Computed values

| Formula | Symmetry | Method | Result |
|---|---|---|---|
| Cd1 Cs2 S4 Zr1 | Fddd | r²SCAN+rVV10 shifted to the HSE06 gap | threshold energy for direct absorption of 1 per micrometer 4.31 eV; calculated absorption threshold measured from the band-gap energy 0.36 eV; threshold energy for direct absorption of 10 per micrometer 4.42 eV; α_direct at λ = 589 nm 0.00 per μm; ideal PCE at 0.5 μm absorber thickness (direct transitions only) 0.0 % |
| Bi1 Ga1 Ni2 Ti2 | I4̄2d | r²SCAN shifted to the HSE06 gap with spin–orbit coupling | refractive index n (λ → ∞) 4.79; electronic dielectric constant 22.9; real refractive index (589 nm) 4.61; long-wavelength refractive-index anisotropy 0.012; birefringence value (Δn) at λ = 589 nm 0.445; threshold energy for direct absorption of 1 per micrometer 1.03 eV |
| Ag1 Cs1 K2 O2 | I4/mmm | r²SCAN+rVV10 | shortest Ag–O bond length 2.00 angstrom; shortest K–O bond length 2.70 angstrom; shortest Cs–O bond length 2.92 angstrom |
| Al2 Ge8 Sc11 | I4/mmm | r²SCAN | Fermi-level DOS projected onto Sc 3d orbitals (per eV per Sc atom) 0.91; Fermi-level DOS projected onto Al 3p orbitals (per eV per Al atom) 0.26; Fermi-level DOS projected onto Ge 4s orbitals (per eV per Ge atom) 0.009; Fermi-level DOS projected onto Ge 4p orbitals (per eV per Ge atom) 0.12 |
| In1 K3 Np2 O9 | P3̄m1 | r²SCAN+U | largest local spin moment inside an integration sphere 1.05 Bohr magnetons |
| Ge1 P1 Sc4 Te2 | P2/m | r²SCAN | mean Bader charge on scandium atoms 1.62 e; mean Bader charge on germanium atoms -1.95 e; mean Bader charge on phosphorus atoms -1.92 e; mean Bader charge on tellurium atoms -1.31 e |
| La3AlSi2 | Pnma | r²SCAN | average atomic basin volume of lanthanum from Bader analysis 26.4 Å3; average atomic basin volume of aluminum from Bader analysis 15.8 Å3; average atomic basin volume of silicon from Bader analysis 33.8 Å3 |
| Ni1 O8 Pd1 V2 | P3̄m1 | r²SCAN+U shifted to the HSE06 gap | calculated absorption threshold measured from the band-gap energy 0.14 eV; threshold energy for direct absorption of 10 per micrometer 2.98 eV; α_direct at λ = 589 nm 0.00 per μm; ideal PCE at 0.5 μm absorber thickness (direct transitions only) 6.8 % |
| Ba2P2S6 | P21/c | r²SCAN with spin–orbit coupling | spin splitting of the valence band 0.00 meV; spin-splitting coefficient αVB 0.00 eV Å; spin-orbit-induced spin splitting in the conduction band 0.00 meV; spin-splitting strength α in the conduction band 0.00 eV Å |
| NiRhZn2 | P4/mmm | r²SCAN | density of states at the Fermi level 0.30 per eV per atom |
| tetragonal TlS | I4/mcm | r²SCAN+rVV10 | Pugh's ratio B/G 2.22; longitudinal wave velocity 2.66 km s⁻¹; transverse sound velocity 1.41 km s⁻¹; mean sound velocity vm 1.58 km s⁻¹; Debye temperature 159 K; lower limit of lattice thermal conductivity 0.35 W m⁻¹ K⁻¹ |
| Br8 Cu2 Mn1 | P1̄ | HSE | maximum absolute local magnetic moment on Mn (atomic-sphere integration) 4.52 Bohr magnetons; maximum absolute local magnetic moment on Cu (atomic-sphere integration) 0.54 Bohr magnetons |